formula, symmetry, system, functional, remark, result
Ga-on-Al substitutional defect near the amorphous Al2O3/amorphous InGa3Zn2O8 heterointerface, -, "1.2 Å into the amorphous Al2O3 from interface 2, at a site bonded to 4 O, Fermi level at the VBM of amorphous InGa3Zn2O8, against α-Ga and fcc Al", r²SCAN, one site in one model; includes a wider rearrangement of the stack; not checked against measurements, E_form(q = 0) 2.99 eV
gaseous SbH2(OtBu)⁺, -, "doublet, cation of: (tert-butoxo)dihydridoantimony", ωB97X-D3(BJ), the ion is at best metastable, centre-to-ligand Sb–H distance 1.690 Å; antimony–oxygen distance 1.889 Å; H–Sb–H angle 107 °; smallest ∠(H–Sb–O) 99 °; widest H–Sb–O angle 108 °
TiAlN2, I41/amd, "C migration by the interstitial mechanism, at rest C takes a site of N and pushes that atom out, at the highest saddle for diffusion within the (001) plane, C next to 2 Al and 2 N and 4 Ti", r²SCAN, -, partial charge on carbon from Bader analysis -1.48 e; C Bader volume 10.2 Å3
amorphous SiO2 network averaging 1/6 OH group per Si atom (model stoichiometry Si36O75H6), -, "reaction Si-OH + HBr → Si-Br + H2O of one molecule with one Si-OH bond, at one 1.62 Å bond picked for a low transition state, with the attacked Si bonded to 4 O, and the leaving O to 1 H and 1 Si at an angle of 124° to the bond, at the transition state", r²SCAN+rVV10, the glass is a bond-switching model, net atomic charge on the attacked Si (Bader) 3.20 e; AIM charge on the departing oxygen atom -1.42 e; Bader charge q of the Br from the incoming molecule -0.67 e; Bader effective charge of the H atom that undergoes transfer 0.67 e